Crystal, Case, Functional, Remark, C_Q (e²qQ/h) of ⁷¹Ga [MHz], EFG asymmetry parameter η
InGaZnO4 in a low-density amorphous state at 5.24 g/cm³, "Ga atom (bonded to 4 O; 3.33 Å from the defect) at interstitial H (charge +1; as a hydroxyl; nearest metals Ga at 2.4 Å, Zn at 2.4 Å, In at 3.1 Å, Ga at 3.3 Å and Ga at 3.3 Å)", r2SCAN meta-GGA, such values missed their lab check; a learned potential made the glass, 24.3, 0.46